{"compound": "C6* (chain) → 2 CCC* on Ru(0001)", "system": "chain-C6: a chain of bare carbon atoms", "method": "optB88-vdW//rev-vdW-DF2", "remark": "the same calculation in rev-vdW-DF2 missed its lab check", "activation barrier from the adsorbed reactant [eV]": 1.25}
{"compound": "the reaction Ir(cod)* → Ir(cyclo[CCH2CH2CHCHCH2CH2CH])* + H* on Ir(111)", "system": "cod: 1,5-cyclooctadiene", "method": "RPBE//rev-vdW-DF2", "activation barrier from the adsorbed reactant [eV]": 1.16}